Simulation summary

| Compound | Space group | Case | Method | Remark | Result |
|---|---|---|---|---|---|
| tetragonal Ga4Fe9GdB | I4/mcm, #140 | - | PBE+U | - | largest spin moment on one atom 7.020 μB |
| NbCoNiAl | P42/mmc | - | r2SCAN meta-GGA | doubtful | largest spin moment on one atom 1.376 μB; energy relative to the F-43m order -29.12 meV/atom |
| fluorite-type neptunium dihydride | - | - | HSE06 hybrid DFT | not the ground state | largest spin moment on one atom 2.890 μB |
| tetragonal AlCrLa2O6 | P4/mmm, #123 | in the Ac2CrAlO6 lattice | AM05 | - | largest spin moment on one atom 2.645 μB |
| Sr2UNiO6 | Fm-3m | - | EV93 | - | largest spin moment on one atom 1.494 μB |
| rhombohedral CrCoY2O6 | R-3, #148 | - | vdW-DF-C09 | - | largest spin moment on one atom 2.412 μB |
| Cu2As2O7 | C2/m | +1.6% uniaxial strain along [001] | HSEsol | - | largest spin moment on one atom 0.769 μB |
| tetragonal UYO4 | P4/mmm, #123 | under biaxial strain of +1.6% in the (001) plane | DFT (PBEsol) | - | largest spin moment on one atom 1.079 μB; energy relative to the unstrained cell 9.053 meV/atom; mean in-plane stress, positive in tension 7.440 GPa |
| trigonal ScNiTlF6 | P312, #149 | - | DD-RSH-CAM | - | largest spin moment on one atom 1.869 μB |
| monoclinic Fe2BaAs4O14 | C2/c, #15 | - | DFT (PBEsol) | not the ground state | largest spin moment on one atom 3.940 μB |
| monoclinic C8H32B6CrO2 | P2_1/c, #14 | pressurized to 6 GPa | rVV10 | not the ground state; doubtful: a reported test of magnetic order or of stability may not show what is said of it | largest spin moment on one atom 1.513 μB |
| NbVI6 | P-31m | +1.5% uniaxial strain along [11-20] | mBEEF | - | largest spin moment on one atom 2.524 μB |